DFT results

We ran PET-OMAD-S (machine-learned potential) on a free-standing 2D crystal of ordered InSb3Se3Te2.5S0.5 and found that its heat of formation is -0.2 eV atom⁻¹.
When ZnCd4HgS6 (Pm) is calculated with rev-vdW-DF2, the heat of formation is -0.7 eV atom⁻¹.
When Pd4SnPbGe2 (Cc) is calculated with DFT (r2SCAN) (remark: doubtful: it includes the strain energy of another functional's geometry), the heat of formation is -0.4 eV atom⁻¹.
When Ge3Si (P3m1) is calculated with MACE-MPA-0 (machine-learned potential), the heat of formation is 0.0 eV atom⁻¹.
We ran SevenNet-l3i5 (machine-learned potential) on Ba2CaHf2ZrO9 (Amm2) and found that its heat of formation is -3.3 eV atom⁻¹.
When ScIn2GaO6 (R3) is calculated with MS2 (remark: doubtful: it includes the strain energy of another functional's geometry), the heat of formation is -2.2 eV atom⁻¹.
When ordered Hf0.25Zr0.75NbN2 (P-6m2) is calculated with DFT (LDA) (remark: doubtful: it includes the strain energy of another functional's geometry), the heat of formation is -1.8 eV atom⁻¹.
We ran PET-OMAD-S (machine-learned potential) on ordered In0.25Al0.5Ga0.25As0.75Sb0.25 (Cm) and found that its heat of formation is -0.3 eV atom⁻¹.
We ran DFT-PBE on ordered Hf0.5Ti0.5GeSi (F222) and found that its heat of formation is -0.4 eV atom⁻¹.
We ran PET-OMat-S (machine-learned potential) on Ni2CdPb (P-6m2) and found that its heat of formation is 0.0 eV atom⁻¹.
When TiSeTe (R3m) is calculated with MACE-MPA-0 (machine-learned potential) (remark: doubtful: it includes the strain energy of another functional's geometry), the heat of formation is -0.8 eV atom⁻¹.
We ran DFT-PBE on Ge2Sc2Te5 (P-3m1) (remark: doubtful: it includes the strain energy of another functional's geometry) and found that its heat of formation is -0.7 eV atom⁻¹.
We ran DFT-PBE on Mg2AsI (R3m) (remark: doubtful: it includes the strain energy of another functional's geometry) and found that its heat of formation is -0.6 eV atom⁻¹.
We ran PBE+rVV10L on a free-standing 2D crystal of ordered In0.5Al0.5Se (remark: doubtful: it includes the strain energy of another functional's geometry) and found that its heat of formation is -0.5 eV atom⁻¹.
We ran PBE+D3(BJ) on BiSb3Se2Te4 (Cm) and found that its heat of formation is -0.2 eV atom⁻¹.
When Au3Cd (Pm-3m) is calculated with PW91 (remark: doubtful: it includes the strain energy of another functional's geometry), the heat of formation is -0.1 eV atom⁻¹.
We ran PET-OMat-S+D3(BJ) (machine-learned potential) on TlGaSeTe (P3m1) and found that its heat of formation is -0.2 eV atom⁻¹.
When Ge7C (Cm) is calculated with MS2 (remark: doubtful: it includes the strain energy of another functional's geometry), the heat of formation is 0.3 eV atom⁻¹.
We ran DFT-PBE on ScIn3O6 (R3) (remark: doubtful: it includes the strain energy of another functional's geometry) and found that its heat of formation is -2.0 eV atom⁻¹.
We ran PET-MAD-S 1.6 (machine-learned potential) on B19 WIr and found that its heat of formation is -0.3 eV atom⁻¹.
We ran DFT (r2SCAN) on ordered Zr0.2Ti0.8N (C2/m) (remark: doubtful: it includes the strain energy of another functional's geometry) and found that its heat of formation is -1.9 eV atom⁻¹.
We ran r²SCAN+rVV10 on Ti3Mo2WSe12 (P-62m) and found that its heat of formation is -0.9 eV atom⁻¹.
When AgInSn (P3m1) is calculated with DFT-PBE, the heat of formation is 0.1 eV atom⁻¹.
We ran DFT-PBEsol on Ru3Ag (P4/mmm) and found that its heat of formation is 0.4 eV atom⁻¹.